1. Ga3PSb2 in Imm2, orthorhombic: PET-OMat-S (machine-learned potential) heat of formation -0.2 eV atom⁻¹
2. Ni(111) surface, 10.2 Å thick: DFT (r2SCAN) average DOS within approximately ±0.2 eV of the Fermi level 1.030 states/eV per atom, spin polarization P close to the Fermi level -71.75 %, maximum local spin moment 0.792 Bohr magnetons
3. B1 SrS(110) surface, 8.6 Å thick: PET-OMAD-S+D3(BJ) (machine-learned potential) surface formation energy 1.1 J m-2
4. α-SnO in P4/nmm, tetragonal: PBE+D3(BJ) heat of formation -1.4 eV atom⁻¹; vs expt.: formation enthalpy -285.8 kJ/mol (romarchite)